Calculated properties

crystal & symmetry & theory & calculated E$_{g}$^dir [eV] & calculated band gap including spin-orbit coupling [eV] & density [g/cm3] & decomposition energy (negative if stable) [meV/atom] \\
\hline
CsAuSnSe$_{3}$ & C2/m, No. 12 & HSEsol & 1.98 & 1.91 & 5.65 & 6 \\